Computed values

We ran r2SCAN, for the best-conducting or the mean polarisation on B2 nickel monoaluminide in #221 (remark: above a zero of ε1 at 1.89 eV that is too damped to count) and found that its lowest plasmon energy (best-conducting or mean polarization) is 18.17 eV.
We ran r2SCAN, for the best-conducting or the mean polarisation on NaBaNb2O6 in P4/mmm and found that its lowest plasmon energy (best-conducting or mean polarization) is 1.79 eV.
We ran r2SCAN, for the best-conducting or the mean polarisation on Os3Si7 in Im-3m (remark: above a zero of ε1 at 1.85 eV that is too damped to count) and found that its lowest plasmon energy (best-conducting or mean polarization) is 21.53 eV.
When Ni6ZnSn in #187 is calculated with r2SCAN, for the best-conducting or the mean polarisation (remark: above a zero of ε1 at 3.47 eV that is too damped to count), the lowest plasmon energy (best-conducting or mean polarization) is 14.23 eV.
We ran r2SCAN, for the best-conducting or the mean polarisation on Zr2Ni2P3 in C2/m (remark: above a zero of ε1 at 0.49 eV that is too damped to count) and found that its lowest plasmon energy (best-conducting or mean polarization) is 19.81 eV.
We ran r2SCAN, for the best-conducting or the mean polarisation on TmZnSn2 in #129 (remark: above a zero of ε1 at 1.57 eV that is too damped to count) and found that its lowest plasmon energy (best-conducting or mean polarization) is 14.21 eV.
When SmCu2Si2 in #139 (wavelength: 633, thickness: 10) is calculated with r2SCAN, for the best-conducting or the mean polarisation (remark: above a zero of ε1 at 1.12 eV that is too damped to count), the lowest plasmon energy (best-conducting or mean polarization) is 16.05 eV.
We ran r2SCAN, for the best-conducting or the mean polarisation on NdMgNi4 in F-43m (remark: above a zero of ε1 at 0.41 eV that is too damped to count) and found that its lowest plasmon energy (best-conducting or mean polarization) is 10.86 eV.